Simulation summary

We ran harmonic transition-state theory on optB88-vdW//rev-vdW-DF2 on dissociation of adsorbed CH3CH into CH2CH* and H* on Al-terminated Al3Ta(110) (remark: the same calculation in rev-vdW-DF2 missed its lab check on barriers) and found that its log10 of the forward rate constant in s⁻¹ (200 °C) is 0.3, its log10 of the forward rate constant in s⁻¹ (300 °C) is 2.5, its log10 of the forward rate constant in s⁻¹ (400 °C) is 4.0 and its log10 of the backward rate constant in s⁻¹ (300 °C, per site at unit coverages) is 7.9.
We ran rev-vdW-DF2 on H/CoSi(100) (Co/Si termination, Si precoverage 14.1 nm⁻²) (in-plane cell area 1.56 nm²) (remark: this method missed its lab check on clean surfaces) and found that its formation energy (against H2(g)) is -0.45 eV.
When an O vacancy with added 2 H near the interface of amorphous SiO2 on amorphous InGaZnO4 (model 2) (3.2 Å into the amorphous InGaZnO4 from interface 1) is calculated with HISS (remark: one site in one model; the passivant doesn't stay bonded at the defect; not checked against measurements), the binding energy (positive if bound) relative to 2 free H atoms (Fermi level at the CBM of amorphous InGaZnO4) is 4.68 eV.
We ran PBEsol + Boltzmann transport with a constant mean free path on Heusler LiIrGa2 (structure optimized with r2SCAN) (remark: the same calculation in r2SCAN missed its lab check) and found that its ordinary weak-field Hall coefficient at 295 K (negative if electron-like) is 0.279 ×10⁻¹⁰ m³/C.
We ran harmonic transition-state theory on RPBE//rev-vdW-DF2 on CH2OH* → HCHO* + H* on Rh(111) and found that its log10 of the forward rate constant in s⁻¹ (200 °C) is 6.7, its log10 of the forward rate constant in s⁻¹ (300 °C) is 7.8, its log10 of the forward rate constant in s⁻¹ (400 °C) is 8.6 and its log10 of the backward rate constant in s⁻¹ (300 °C, per site at unit coverages) is 6.2.
When the reaction O-H* + Ru(EtCp)2 → O-Ru(EtCp)* + EtCpH (Ru(EtCp)2 = bis(ethylcyclopentadienyl)ruthenium) at a full inhibitor layer of acetic acid (bound by AcOH + OH* → C2H3O2* + H2O; 4.1 per nm²), less one molecule per cell, on amorphous TiO2 with 4.1×10¹⁴ OH/cm² (A = 1.46 nm² per cell) is calculated with r2SCAN+rVV10 (remark: not checked against measurements; one patch of a glass that a learned potential made), the reaction energy (from the separated reactants to the adsorbed products) is -0.28 eV.
We ran r2SCAN+rVV10 on polar orthorhombic (Pca21) Hf0.5Zr0.5O2 with Y on 6.25% of the cation sites and compensating vacancies on 1.56% of the O sites ((001) film at -3% biaxial strain, one quasi-random Hf15Zr15Y2O63 cell, uniform polarization reversal with the polar and spacer layers swapping roles) (remark: not checked against measurements) and found that its switching barrier is 55.0 meV per formula unit, its energy of the reversed state relative to the start, with the dopants left in place is 26.1 meV per formula unit and its spontaneous polarization (half the charge switched along c) is 57.8 μC/cm².
When the gas-phase reaction V(NMe2)4 + H2O → V(NMe2)3(OH) + HNMe2 is calculated with transition-state theory on ωB97M-V//PBE0-D3(BJ) (remark: not checked against measurements; the barrier from the reactants' complex may be much higher), the log10 of the rate per molecule in s⁻¹ under 100 Pa of the co-reactant (200 °C) is 0.3, the log10 of the rate per molecule in s⁻¹ under 100 Pa of the co-reactant (300 °C) is 0.7 and the log10 of the rate per molecule in s⁻¹ under 100 Pa of the co-reactant (400 °C) is 1.0.